First-principles data

* monoclinic PtSeTe [Cm, #8], (010) surface, 5.9 Å slab: PBEsol work function 5.17 eV
* B2 CoFe [Pm-3m], Ni substituting for Co, 1 in 16: PBE unit cell dimension a 2.842 Å, average nearest-neighbor distance at the 8-coordinate dopant site 2.479 Å, atomic volume change ΔΩ/Ω0 0.043 %
* monoclinic Co3Ir6Ag2Cu [Pm, #6]: PBE (remark: doubtful: it includes the strain energy of another functional's geometry) formation energy from the elements 0.21 eV atom⁻¹
* InGaAs2 [P3m1], Zn substituting for Ga, under -1.5% of biaxial strain in the (0001) plane, 1 in 9: PBE unit cell dimension a 4.147 Å, cell parameter along the c axis 7.018 Å, average nearest-neighbor distance at the 4-coordinate dopant site 2.497 Å, atomic volume change ΔΩ/Ω0 0.174 %
* B1 ZrN, neutral O at an interstitial site, supercell of 32 atoms: PBE density of electronic states g(E) within roughly 0.4 eV on either side of the Fermi level 0.331 states/eV per atom
* trigonal Sc2Ge2Se5 [P-3m1, #164], freestanding sheet, 2 ML: HSE06 EA 4.97 eV
* SnGeS2Se2 [C2/m], sheet, 2 layers: LDA EA 5.73 eV
* GeSi5 [I-4m2], (100) surface, 3.9 Å film, hydrogen-capped: PBEsol IP 5.03 eV
* L10 NiCu [P4/mmm, #123], (110) surface, 13.8 Å slab: PET-OMat-S (machine-learned potential) surface energy per unit area 2.04 J/m2
* ZrTiSi2 [Pmn21], Hf substituting for Zr, under -3% of biaxial strain in the (001) plane (on the ordered crystal's own axes), 12.5% Hf: PBE unit cell dimension a 3.616 Å, b 6.568 Å, cell parameter along the c axis 5.263 Å, average nearest-neighbor distance at the 7-coordinate dopant site 2.739 Å, atomic volume change ΔΩ/Ω0 -0.054 %
* WMoSTe3 [P3m1], neutral W-on-Te antisite (site 2 of 3), 24-atom cell, from the pure elements: PBE (remark: doubtful: it includes the strain energy of another functional's geometry) defect formation enthalpy ΔHf 4.78 eV
* orthorhombic TiVO4 [Cmmm, #65], neutral B at an interstitial site, supercell of 24 atoms: PBEsol density of electronic states g(E) within roughly 0.4 eV on either side of the Fermi level 0.400 states/eV per atom, spin polarisation near the Fermi level 73.09 %, net spin magnetization integrated over the cell 7.015 μ_B, largest on-site spin moment 1.453 μ_B